First-principles data

## amorphous In-Ga-Zn oxide (In:Ga:Zn = 5:1:6), O atom (bonded to 2 In and 2 Zn; to 2 In and 3 Zn without the defect; 2.81 Å from the defect) at an O vacancy holding two H (charge 0; as two H on metals; the missing O was bonded to 1 In and 2 Zn; nearest metals Zn at 1.9 Å, In at 2.1 Å, Zn at 2.1 Å, Zn at 2.8 Å and Zn at 3.0 Å)
HSE06 on r2SCAN geometries results
remark: such values missed their lab check; a learned potential made the glass; includes a lasting rearrangement of the glass
quadrupole coupling C_Q of ¹⁷O: 2.62 MHz

## one N atom on suspended monolayer hexagonal BN with a tetravacancy of one B and its three bonded neighbours, atom at the site where it lands
r2SCAN+rVV10 results
remark: bonds of the sheet break open
distance from the sheet's mid-plane: 0.36 Å
Bader charge of N: -1.60 e
magnetic moment in the PAW sphere of N: 0.64 μB
shortest distance from the guest N to the sheet's B: 1.41 Å
largest displacement of an atom of the sheet: 0.32 Å
net spin moment: 1 μB

## Ni(EtCp)2 adsorbed on Al-terminated Ni2Al3(10-11)
detailed balance with unit sticking on r2SCAN+rVV10//rev-vdW-DF2 results
remark: the same calculation in rev-vdW-DF2 missed its lab check on binding energies
log10 of the desorption rate constant in s⁻¹ (200 °C): 1.4
log10 of the desorption rate constant in s⁻¹ (300 °C): 4.7
log10 of the desorption rate constant in s⁻¹ (400 °C): 6.9

## β-Si3N4(0001) with 6.0 NH2 and 6.0 NH per nm², reaction N-SiH2(NHtBu)* + N → N-SiH(NHtBu)* + NH (hydrogen abstraction by a radical; following N-H* + SiH2(NHtBu)2 → N-SiH2(NHtBu)* + tBuNH2; the grafted Si is bonded to one NH of the surface), 1.50 nm² cell
r2SCAN+rVV10 results
remark: charges from the smooth valence density
Bader charge of the reacting Si atom at the transition state: 2.45 e
Bader charge of the reacting H atom at the transition state: -0.04 e
Bader charge of the reacting N atom at the transition state: -0.27 e

## monoclinic (P21/c) ZrO2 with Sc on 12.5% of the cation sites and Mo on 6.25% of the cation sites, stress-free, one quasi-random Zr26Sc4Mo2O64 cell
DFT (PBEsol) results
remark: not checked against measurements
mean optical permittivity: 5.56

## rutile GeO2 in P42/mnm, As on Ge's site next to Sb on Ge's site, in its lowest form at each charge
DFT (r2SCAN) results
remark: not checked against measurements
lowest principal value of the elastic dipole (positive if it expands the crystal) (charge 0): 22.6 eV
middle principal value of the elastic dipole (positive if it expands the crystal) (charge 0): 26.8 eV
highest principal value of the elastic dipole (positive if it expands the crystal) (charge 0): 35.6 eV

## cubic diamond (carbon), complex of substitutional Sn and substitutional Mg, charge -1, spin 1/2, about C1 symmetry, nucleus: Sn with 6 C at 1.99 to 2.31 Å and 1 Mg at 2.30 Å, part of the defect, 3.47 Å from the atom with the most spin
hybrid DFT (HSE06) results
net spin on the atom (in its Voronoi cell): 0.005 electrons
net s spin on the atom (in its PAW sphere): 0.001 electrons
net p spin on the atom (in its PAW sphere): 0.003 electrons
net d spin on the atom (in its PAW sphere): 0.002 electrons

## argon at the Σ17 (530)[001] symmetric tilt boundary of bcc Mo, solute concentration at the boundary of 1 atom/0.87 nm²
RPBE results
remark: only its sign in r2SCAN was checked against measurements
Rice-Wang change in the work of separation per solute atom (negative if embrittling) (solute left where the cleavage finds it): -5.11 eV

## reaction SiH2I2* → SiH2I* + I* on Si-terminated IrSi(011) (axes b < a < c) precovered with 4.4 PF3 per nm², cell cross-section 1.57 nm^2
harmonic transition-state theory on optB88-vdW//rev-vdW-DF2 results
remark: the same calculation in rev-vdW-DF2 missed its lab check on clean surfaces' barriers
log10 of the forward rate constant in s⁻¹ (200 °C): -3.4
log10 of the forward rate constant in s⁻¹ (300 °C): -0.8
log10 of the forward rate constant in s⁻¹ (400 °C): 1.0
log10 of the reaction probability per collision from the gas (300 °C, if the layer doesn't block it): -13.5

## interstitial H near the GeO<sub>2</sub>/Ge(111) interface, depth 6.2 Å in Ge (interface 1), bonded to 2 Ge in charge state +1 and to 1 Ge in charge state -1
hybrid DFT (HSE06) results
remark: one site in one model; a metastable level; this method missed its lab check; includes rebonding
vertical level above valence band of Ge (charge -1 to 0): -0.28 eV
relaxation energy after the vertical transition (charge -1 to 0): 0.41 eV
mass-weighted displacement ΔQ between the charge states (0/-1): 10.5 amu^½ Å

## rutile titanium(IV) oxide in P4<sub>2</sub>/mnm, Ti-site Os, charge +1, spin 3/2, about D2h symmetry, nucleus: Ti with 6 O at 1.89 to 2.01 Å, 3.02 Å from the atom with the most spin, mean of 2 alike
PBEsol on HSE06 geometries results
net spin on the atom (in its Voronoi cell): 0.020 electrons

## O vacancy with added H and F near the interface of SiO2 on Si0.75Ge0.25(001) strained to Si, 0.3 angstroms inside the Si<sub>0.75</sub>Ge<sub>0.25</sub> from interface 1
HISS results
remark: one site in one model; one charge is only metastable; the same calculation in HSE06 missed its lab check
transition level above valence band of Si0.75Ge0.25 (+2/0): -0.56 eV
transition level above valence band of Si0.75Ge0.25 (+1/0): -1.77 eV

## intermediate species in the vapor-phase ligand exchange of IrCl3 with SiH(CH3)3 producing IrHCl2 and SiCl(CH3)3, triplet, whose only reacting bonds are the old Ir-Cl and the new Ir-H
ωB97M-V//ωB97X-D3(BJ) results
remark: not checked against measurements; strong spin-orbit coupling is left out
enthalpy at 298 K relative to the separated reactants: -132.5 kJ/mol

## amorphous Ga-Zn oxide (Ga:Zn = 1:1), Ga atom (neighbours O at 1.83, 1.85, 1.85 and 1.92 Å; nearest metal Zn at 2.71 Å; 7.12 Å from the defect) at an O vacancy holding one H (charge 0; as H on metal; the missing O was bonded to 2 Ga and 1 Zn; nearest metals Ga at 1.9 Å, Ga at 2.0 Å, Zn at 3.4 Å, Ga at 3.7 Å and Ga at 3.7 Å)
LAK on r2SCAN geometries results
remark: a learned potential made the glass; this form is never the stable one in HSE06
net s spin on the atom (in its PAW sphere): 0.001 electrons
net p spin on the atom (in its PAW sphere): 0.002 electrons
net d spin on the atom (in its PAW sphere): 0.001 electrons

## 4H-SiC in P63mc, Ge on Si's site next to a vacancy of Si, on the hexagonal site of Si and the hexagonal site of Si, net spin 2 μB at charge 0 and 3 μB at charge -1, in a metastable form at charge 0
DFT (r2SCAN) results
remark: the same atoms are lower as another defect; may be a broken-symmetry spin state; the pair isn't bound at some charges; this method missed its lab check
transition level above valence band (0/-1): 0.87 eV
transition level below conduction band (0/-1): 1.74 eV

## C<sub>2</sub>H<sub>5</sub>* → C<sub>2</sub>H<sub>4</sub>* + H* on the Si/Ti-terminated C54-TiSi<sub>2</sub>(131) surface (lattice parameters a < b < c)
RPBE//rev-vdW-DF2 results
activation barrier from the adsorbed reactant: 0.68 eV

## gaseous SnMe3(vinyl), name: trimethyl(vinyl)tin
binary-encounter-Bethe (BEB) theory on G0W0 levels//ωB97X-D3(BJ) results
remark: not checked against measurements
total electron-impact ionization cross section at 70 eV: 19.5 Å²
total electron-impact ionization cross section at 100 eV: 18.5 Å²
total electron-impact ionization cross section at 200 eV: 14.2 Å²
total electron-impact ionization cross section at 500 eV: 8.11 Å²
total electron-impact ionization cross section at 1000 eV: 4.86 Å²

## m-hafnium(IV) oxide, complex of Hf-site Lu and O-site F, O site type: 3 × Hf at mean 2.08 Å, spin polarization 0 μB at q = 0 and 1 μB at q = -1
HISS results
remark: depends on the cell's size; the carrier changes its orbital on the way; from an extrapolated curve; such barriers missed their lab check, and real ones can be far lower
classical capture barrier from the configuration-coordinate curves (electron capture at charge 0): 0.18 eV
Marcus capture barrier (electron capture at charge 0): 0.19 eV

## wurtzite gallium mononitride, complex of the F interstitial and Ga-site B, charge 0, C1 but nearly Cs symmetry, local vibrational mode: the 5th highest of 7, in a phonon gap
DFT (r2SCAN) results
remark: its lab check passed, but had no case like this
isotope shift of the harmonic wavenumber (¹⁰B in place of ¹¹B at the defect's B): 3.6 cm-1

## gaseous methyl isocyanide (CNMe), C atom (bonded to N), gas phase, single molecule
all-electron r2SCAN ΔSCF on r2SCAN+rVV10 geometries results
core-level C 1s binding-energy shift (relative to C bonded to 4 H in gaseous CH4): 1.47 eV

## indium zinc oxide (amorphous, 1 In per 3 Zn), O atom (bonded to 1 In and 3 Zn; 3.44 Å from the defect) at an O vacancy holding one H (charge +1; as H on metal; the missing O was bonded to 4 Zn; nearest metals Zn at 1.9 Å, Zn at 2.0 Å, Zn at 2.0 Å, Zn at 3.0 Å and Zn at 3.5 Å)
DFT (r2SCAN) results
remark: not checked against measurements; a learned potential made the glass; without the cell's charged background, about 0.2 eV higher per unit of positive charge; with the core hole its sign may differ
initial-state O 1s binding-energy shift (relative to its element's mean in the defect-free film): -0.05 eV
initial-state O 1s binding-energy shift (relative to the same atom without the defect): 0.01 eV

## amorphous InGaZnO4, reaction Ga-O + H2O → Ga-OH + H-O of one molecule with one Ga-O bond, at one 1.84 Å bond picked as typical, with the attacked Ga bonded to 4 O, and the leaving O to 2 Ga and 1 Zn at angles of 115° and 122° to the bond
r2SCAN+rVV10 results
remark: this method missed its lab check on reaction energies; a learned potential made the glass; other bonds change too; the search is unsure in glasses with a metal; the attacked bond doesn't fully break
free energy of reaction (each gas at 1 bar, 25 °C): 1.37 eV
free energy of reaction (each gas at 1 bar, 400 °C): 2.04 eV
free energy of reaction (each gas at 1 bar, 900 °C): 2.89 eV

## reaction RhCp(CO)2* → Rh(CO)2* + (Cp)* on Rh(211) precovered with 1.7 (Cp) per nm², cell cross-section 1.78 nm^2
optB88-vdW//rev-vdW-DF2 results
remark: the same calculation in rev-vdW-DF2 missed its lab check on clean surfaces' barriers; the layer rearranges into a higher form than its reference, and a lower one may exist; an adsorbate's ring lies on the surface, and has nearly left its metal; the search may have missed a lower arrangement of the layer
activation barrier from the adsorbed reactant: 0.43 eV

## As dangling bond with one As, one Ga and one In back-bond near the Al<sub>2</sub>O<sub>3</sub>/As-terminated In<sub>0.5</sub>Ga<sub>0.5</sub>As(001) interface, 1.4 Å into the In0.5Ga0.5As from interface 2, the lower As-terminated (001) face of In0.5Ga0.5As against Al2O3, total charge 0, reaction: As-H + H2O → As-OH + H2
r2SCAN+rVV10 results
remark: one path at one site in one model; an end point may not be fully relaxed; may include a change elsewhere in the stack; more than one step, with one saddle converged; the path dips below its start; not checked against measurements
forward barrier: 1.62 eV